Calculated properties

1. initially clean AlN(10-10) with 6.5 adsorbed HF molecules per nm², surface unit cell of 0.93 nm²: r²SCAN+rVV10 (remark: from a provisional projection) mean ICOHP of the intact back bonds to N before the modification (surface Al bonded to 1 F of the added atoms) -6.41 eV, mean ICOHP of the intact back bonds to N after the modification (surface Al bonded to 1 F of the added atoms) -5.44 eV